Calculated properties

DFT (r2SCAN) run on Zr3Rh2PdZn2Al (space group Amm2) finished: first-neighbor distance r(Pd–Al) = 2.50 Å, first-neighbor distance r(Pd–Zn) = 2.58 Å, first-neighbor distance r(Rh–Al) = 2.66 Å, first-neighbor distance r(Zr–Rh) = 2.76 Å